Computed values

formula, space group, case, theory, remark, result
MgZnSe2, P-4m2, "O_{i}, ordered alloy, chemical potentials referenced to the elemental phases", HSE06, a lower state may be missing; not checked against measurements, "formation energy with the Fermi level at midgap -0.55 eV; defect charge state q (EF at midgap) 0.00 e; E_f(q = +1, EF = E_VBM) -0.75 eV; E_f(q = 0, EF = E_VBM) -0.55 eV; E_f(q = -2, EF = E_VBM) 3.38 eV"
S substituting for Cu at the Σ5 (310)[001] symmetric tilt grain boundary in θ-CuAl2, -, boundary loaded with 1.1 solute atoms per nm², PBEsol, not checked against measurements; may include another fault beside the boundary, energy of segregation from the same kind of site in bulk CuAl2 to the most stable site (negative if bound) -0.95 eV
"H2O(ads) → OH(ads) + H(ads) on Ru(10-15) with 1.2 nm⁻² of preadsorbed 2,4-dimethylpentadienyl", -, "1.69 nm² cell, dmpd: 2,4-dimethylpentadienyl", harmonic transition-state theory on optB88-vdW//rev-vdW-DF2, the same calculation in rev-vdW-DF2 missed its lab check on clean surfaces' barriers; any barrier to entering the layer is left out, "log10 of the reactive uptake coefficient at 300 °C, excluding site blocking by the layer -0.3"
Ge-centred dangling bond with Si₂Ge back-bonds near the SiO2/Si0.25Ge0.75(001) interface with Si0.25Ge0.75 at its own relaxed lattice constant, -, "1.4 Å into the Si0.25Ge0.75 from interface 1, total charge 0, reaction: Ge• + HCl → Ge-Cl + H", r2SCAN, "one path at one site in one model; the released atom ends up bonded, not free; only H's modes are counted; not checked against measurements", "ZPE correction to the forward barrier (H) -0.138 eV; ΔE_ZPE‡ (forward, D) -0.098 eV; ΔZPE of the reverse barrier with hydrogen -0.115 eV; zero-point vibrational energy correction to the reverse activation barrier, deuterium isotope -0.081 eV; zero-point energy contribution to ΔE of reaction, with hydrogen -0.023 eV; ΔE_ZPE (reaction, D) -0.016 eV"
clean ZrN(100) surface, -, "ordered monolayer of the amine C4H11N (R-NH2 → RNH2*, R = butyl)", r2SCAN+rVV10 on rev-vdW-DF2 geometries, this kind of calculation missed its lab check, "packing density with the lowest energy per molecule among 3.18, 3.82 and 4.77 3.18 molecules/nm²"
hydroxylated (0001) surface of hexagonal La2O3 with 10.0 OH groups per nm², -, "C atom (in C4H12N2Ti; bonded to 3 H and N; one of 4 alike) of the adsorbed product of the step O-H* + O-Ti(NMe2)3* → (O)2Ti(NMe2)2* + HNMe2 (earlier: Ti(NMe2)4 binds at O-H and loses NMe2 as HNMe2), at a coverage of 0.83/nm²", r2SCAN ΔSCF on r2SCAN+rVV10 geometries, "its lab check passed, but had no case like this; one of several forms of this termination; the surface is metastable, as it has a lower form; the product may have lower forms; a little less sure, as it converged slowly", binding energy Eb of the carbon 1s level with respect to the vacuum level of the surface without adsorbates (calibrated to one measured line) 289.76 eV
amorphous In-Zn-O with In:Zn = 5:1, -, "In atom (bonded to 5 O; 2.87 Å from the defect) at two interstitial H from a split H2 (charge 0; as one H on metal and a hydroxyl; the metals nearest to either H are In at 1.8 Å, Zn at 2.3 Å, Zn at 2.4 Å, In at 2.8 Å and In at 2.8 Å)", LAK on r2SCAN geometries, "such values missed their lab check, which had only other elements; a learned potential made the glass", C_Q(¹¹⁵In) -313 MHz
gaseous GeMe2I, -, name: iododimethylgermanium, binary-encounter-Bethe (BEB) theory on G0W0 levels//ωB97X-D3(BJ), not checked against measurements, Maxwellian EII rate coefficient at kT_e = 2 eV 9.2e-16 m³/s; Maxwellian EII rate coefficient at kT_e = 3 eV 6e-15 m³/s; Maxwellian EII rate coefficient at kT_e = 5 eV 3.2e-14 m³/s; Maxwellian EII rate coefficient at kT_e = 10 eV 1.4e-13 m³/s
diamond cubic Si, Fd-3m, "S on Si's site next to Zn on Si's site, net spin 1 μB at charge +1 and 0 μB at charge 0", HSE06, -, ε(0/1+) − Ev 0.03 eV; Ec − ε(0/1+) 1.11 eV
the gas-phase dissociative electron attachment e⁻ + CrCpF → CrF + Cp⁻, -, -, r2SCAN-D4//ωB97X-D3(BJ), not checked against measurements, reaction threshold energy from thermochemistry at 0 K 1.30 eV
gas-phase protolysis Ir(CH2CHCHCH2)Cp + CH3OH → Ir(CH2CHCHCH2)(CH3O) + CpH, -, -, transition-state theory with Eckart tunneling on ωB97M-V//ωB97X-D3(BJ), this method missed its lab check on rates, decadic logarithm of the reaction rate constant in cm³ per molecule per second at 100 °C in the high-pressure limit -35.2; decadic logarithm of the reaction rate constant in cm³ per molecule per second at 200 °C in the high-pressure limit -30.8; decadic logarithm of the reaction rate constant in cm³ per molecule per second at 300 °C in the high-pressure limit -27.8; decadic logarithm of the reaction rate constant in cm³ per molecule per second at 400 °C in the high-pressure limit -25.7
H_i near a-SiO2 on β-Ga2O3(010), -, "5.3 Å into the β-Ga2O3 from interface 2, bonded to 1 O at charge +1, bonded to 1 O at charge -1", r2SCAN, "one site in one model; one charge is only metastable; the H stays a proton, with its electrons on the stack's own atoms; the same calculation in HSE06 missed its lab check", charge transition level (CTL) +1/-1 with the β-Ga2O3 VBM set to zero 3.27 eV
alpha-aluminum oxide, R-3c, "H_{i}-Mg_{Al} associate, total magnetic moment 1 μB for q = +1 and 0 μB for q = 0, metastable configuration at q = +1", HSE06, one charge is never the lowest (negative U); such energies were too low in their lab check, "Eem^vert (e⁻ capture, initial q = +1) 6.16 eV; Franck-Condon photoionization energy for hole release from charge +1 1.96 eV"
reaction AlCl3* → AlCl2* + Cl* on Al-terminated RuAl(100) precovered with 1.9 dmbd per nm², -, "1.61 nm² cell, dmbd: 2,3-dimethylbutadiene", harmonic transition-state theory on RPBE//rev-vdW-DF2, "the saddle has no imaginary mode on a rigid slab; the layer rearranges into a higher form than its reference, and a lower one may exist; may be too fast, as any rise to the separated fragments isn't counted", "log10 k_fwd (s⁻¹) at 200 °C 0.3; log10 k_fwd (s⁻¹) at 300 °C 2.5; log10 k_fwd (s⁻¹) at 400 °C 4.0; log10 of the reactive uptake coefficient at 300 °C, excluding site blocking by the layer -5.3"
amorphous 5:1:3 indium-gallium-zinc oxide, -, "O atom (bonded to 4 In; 3.57 Å from the defect) at an O vacancy (charge 0; the missing O was bonded to 4 In; nearest metals In at 1.8 Å, In at 1.9 Å, In at 1.9 Å, In at 3.6 Å and In at 3.7 Å)", LAK on r2SCAN geometries, "such values missed their lab check; a learned potential made the glass; the sign means little, as η is near 1", NQCC C_Q for ¹⁷O -3.24 MHz
"m-Hf0.5Zr0.5O2 (-111) slab in vacuum (P21/c, 6 cation layers)", -, "alternating Hf and Zr planes, 2 H2O adsorbed per 44 Å² cell on each surface", r2SCAN+rVV10, not checked against measurements; sensitive to the arrangement of H, "d_1,2 (cation layers numbered from the higher-E_vac surface) 3.153 angstrom; d_2,3 (cation layers numbered from the higher-E_vac surface) 3.158 angstrom; d_3,4 (cation layers numbered from the higher-E_vac surface) 3.156 angstrom; d_4,5 (cation layers numbered from the higher-E_vac surface) 3.157 angstrom; d_5,6 (cation layers numbered from the higher-E_vac surface) 3.152 angstrom"
dititanium nitride (Ti2N), P4_2/mnm, one Ar atom captured by the Ti monovacancy, r2SCAN+rVV10 on rescaled r2SCAN geometries, not checked against measurements, log10 of the vacancy concentration per host atom required to trap 50% of the Ar at 100 °C -50.6; log10 of the vacancy concentration per host atom required to trap 50% of the Ar at 400 °C -28.2; log10 of the vacancy concentration per host atom required to trap 50% of the Ar at 800 °C -17.8
amorphous Ga-Zn oxide (Ga:Zn = 1:1), -, "Zn atom (bonded to 3 O; 2.98 Å from the defect) at an O vacancy (charge +2; the missing O was bonded to 2 Ga and 1 Zn; nearest metals Ga at 3.0 Å, Zn at 3.0 Å, Ga at 3.0 Å, Ga at 3.0 Å and Ga at 3.7 Å)", r2SCAN, such values missed their lab check; a learned potential made the glass; includes a lasting rearrangement of the glass, C_Q(⁶⁷Zn) 44.0 MHz; EFG asymmetry parameter η 0.21
an N vacancy with added 2 H near the interface of Si3N4 on the polar faces of Al0.25Ga0.75N, -, "1.4 Å into the Al0.25Ga0.75N from interface 1, the metal face, (0001), of Al0.25Ga0.75N against Si3N4", HSE06, one site in one model; the passivant doesn't stay bonded at the defect; its depth differs with its charge; not checked against measurements, binding energy (positive if bound) relative to 2 separate atoms of interstitial H 5.8 Å into the Al0.25Ga0.75N (Fermi level at the VBM of Al0.25Ga0.75N) -0.76 eV; binding energy (positive if bound) relative to 2 separate atoms of interstitial H 5.8 Å into the Al0.25Ga0.75N (Fermi level at mid-gap of Al0.25Ga0.75N) 0.53 eV
MgCp2 on bare Ti(0001), -, "coverage 0.84 × 10¹⁴ cm⁻², molecular state", vdW-DF2, "at best metastable, as a reacted form is lower in r2SCAN+rVV10", shortest bond from adsorbate C to surface Ti 2.13 angstrom
wurtzite ZnO with 8.33% Cd on the cation sublattice, -, "(0001) film, -1% biaxial strain, one Zn44Cd4O48 SQS, lowest-barrier unconstrained switching path found, 48 f.u.", PBEsol, not checked against measurements, energy barrier for polarization reversal 59.0 meV per formula unit
homogeneous gas-phase conversion of InF3 to In(N(CH3)2)F2 by ligand exchange with Al(N(CH3)2)3 releasing Al(N(CH3)2)2F, -, -, ωB97X-D3(BJ), -, length of the reacting In–F bond in the first reactant 1.92 angstrom; Mayer bond order of the reacting In-F bond in the first reactant 0.91; first reactant's Hirshfeld charge on indium 0.99 e; length of the reacting Al–N bond in the second reactant 1.78 angstrom; Mayer bond order of the reacting Al-N bond in the second reactant 1.11; Hirshfeld charge of the aluminum atom in the second reactant 0.58 e
"bare CoSi2(111), ending in a Si-Co-Si trilayer", -, "ordered monolayer of the amine C18H39N (R-NH2 → RNH2*, R = octadecyl), molecular coverage 5.47 nm⁻², 2 per periodic cell", r2SCAN+rVV10 on rev-vdW-DF2 geometries, not checked against measurements, work function Φ of the uncoated substrate 5.33 eV
transformation of S(O)2(OH)(OOH) plus SiH(OH)(GeH3)2 into H2SO4 plus SiH(OH)(GeH3)(OGeH3) under aqueous conditions, -, "in pure water, 1 M undissociated molecules, continuum solvation only", ωB97M-V/C-PCM//B3LYP-D4, checked against only a few measurements, ΔrG(25 °C) -473.4 kJ mol⁻¹